DFT results

Calculations on HfWSe₂Te₂ in P3m1 (with the lattice vectors of VWSe₂Te₂) with r²SCAN+rVV10 yield a mean NN distance of 2.645 Å and a mean bond length between the Hf site and its 6 nearest neighbours of 2.735 Å.